Simulation summary

2D PbGeS2 (SnS prototype), top Ge+S, bottom Pb+S, in a form with the polar displacement turned along the zigzag axis, on the polar form's lattice by r2SCAN+rVV10 (remark: not checked against measurements) -> energy relative to the polar phase 208.79 meV per 4-atom cell
2D SiGeTe2 (SnS prototype), top Si+Te, bottom Ge+Te, in a form with no polar shift, on the polar form's lattice by DFT-r2SCAN (remark: not checked against measurements; the gap closes away from the polar form, so it's sensitive to the k-mesh; the gap closes, so it's sensitive to the k-mesh) -> energy relative to the polar phase 211.10 meV per 4-atom cell